Calculated properties

Task: estimate the r²SCAN+U result for Fe2(SeO3)3 [P63/m].
Answer: rms displacement along one axis at 298 K (Fe) 0.123 Å, rms displacement along one axis at 298 K (Se) 0.116 Å and rms displacement along one axis at 298 K (O) 0.137 Å

Task: estimate the r²SCAN+U result for ZrMnRbF7 [Cmcm].
Answer: nearest neighbours (Zr–F) 2.03 Å, nearest neighbours (Mn–F) 2.13 Å and nearest neighbours (Rb–F) 2.91 Å

Q: What does r2SCAN meta-GGA give for γ-sodium aluminate?
A: The refractive indices for light polarised (across c) is 1.579 and the refractive indices for light polarised (along c) is 1.565.
Measurements on NaAlO2 (Pna21) find a refractive index of 1.566 (at 589 nm).

Q: What does r2SCAN meta-GGA give for B2 NiMn [Pm-3m]?
A: The rms displacement along one axis at 298 K (Mn) is 0.066 Å and the rms displacement along one axis at 298 K (Ni) is 0.068 Å.

Q: What does r2SCAN meta-GGA give for TiAl2MgO6 [R3]?
A: The largest shear thickness coupling k2 is 2.8 %, the largest clamped film e31f is 1.01 C/m² and the largest harvesting figure is 8.2 GPa.

Q: What does HSE06 hybrid DFT give for zinc-blende ZnS [F-43m]?
A: The electronic permittivity is 5.14, the refractive index is 2.27, the birefringence is 0.000, the reflectance below the gap is 0.150 and the electronic polarisability is 5.42 Å³ per formula unit.
As measured, it has an electronic permittivity of 5.105 (zincblende, polycrystal, CVD multispectral grade, high-frequency limit) and a refractive index of 2.35 (cubic, at 633 nm, bulk, mean index). As measured, ZnS (wurtzite, P63mc) has a size of the birefringence of 0.02.

Task: estimate the r2SCAN meta-GGA result for Li2Sn(OH)6 [P21/c] (at 300 K).
Answer: frequency below which heat is carried in 100 nm grains (50%) 66 cm-1 and frequency below which heat is carried in 100 nm grains (90%) 189 cm-1

Q: What does r2SCAN meta-GGA give for SrSc2Si3O10 [P21/m] (at 600 K)?
A: The lattice thermal conductivity is 3.0 W/(m K), the isotopically pure lattice thermal conductivity is 3.0 W/(m K), the lattice thermal conductivity in 100 nm grains is 2.6 W/(m K), the lattice thermal diffusivity is 0.99 mm²/s, the isochoric heat capacity is 3.02 MJ/(m³ K) and the heat capacity weighted anharmonic linewidth percent of frequency is 3.2.

Task: estimate the r²SCAN + SOC result for p-type carriers in elpasolite GaKRb2F6 (remark: The holes are so heavy that they may hop rather than move in bands, which the calculation assumes).
Answer: Seebeck coefficient at 600 K (doping 1e+18 per cm³) 897 μV/K, Seebeck coefficient at 600 K (doping 1e+19 per cm³) 699 μV/K, Seebeck coefficient at 600 K (doping 1e+20 per cm³) 500 μV/K and Seebeck coefficient at 600 K (doping 1e+21 per cm³) 301 μV/K

Task: estimate the r2SCAN meta-GGA result for SnSc2MgO6 [R3].
Answer: strongest Raman line 597 cm-1, strongest Raman line percent of area 17, strongest Raman line efficiency 62 ×10⁻⁹ per cm per sr, total Raman efficiency 360 ×10⁻⁹ per cm per sr and mean electronic permittivity 3.99

Task: estimate the HSE06 + SOC result for holes in Ba3YScS6 [R-3c].
Answer: Seebeck coefficient at 600 K (doping 1e+18 per cm³) 763 μV/K, Seebeck coefficient at 600 K (doping 1e+19 per cm³) 565 μV/K, Seebeck coefficient at 600 K (doping 1e+20 per cm³) 369 μV/K and Seebeck coefficient at 600 K (doping 1e+21 per cm³) 186 μV/K

Q: What does r2SCAN meta-GGA give for Mn2LaSiN [Cmcm]?
A: The mean phonon frequency (La) is 121 cm-1, the mean phonon frequency (Mn) is 207 cm-1, the mean phonon frequency (Si) is 286 cm-1 and the mean phonon frequency (N) is 403 cm-1.

Q: What does r²SCAN+rVV10 give for Ga2CuAsTe2 [I-4m2] (T/K = 600)?
A: The frequency below which heat is carried in 100 nm grains (50%) is 56 cm-1 and the frequency below which heat is carried in 100 nm grains (90%) is 111 cm-1.

Task: estimate the r²SCAN and PBEsol+U result for AlFeSm3S7 [P6_3] (remark: signs depend on the cell's orientation).
Answer: piezoelectric strain coefficient (d14) -1.1 pC/N, piezoelectric strain coefficient (d15) 3.1 pC/N, piezoelectric strain coefficient (d31) 6.5 pC/N and piezoelectric strain coefficient (d33) -18.6 pC/N

Q: What does r2SCAN meta-GGA give for MnAlSi [I4mm]?
A: The largest Pockels coefficient is 1.28 pm/V, the largest n3r is 110 pm/V and the largest n3r over the permittivity along the field is 2.98 pm/V.

Q: What does r2SCAN meta-GGA give for ZnCa2Si2O7 [P-42_1m]?
A: The nearest neighbours (Si–O) is 1.60 Å, the nearest neighbours (Zn–O) is 1.93 Å and the nearest neighbours (Ca–O) is 2.39 Å.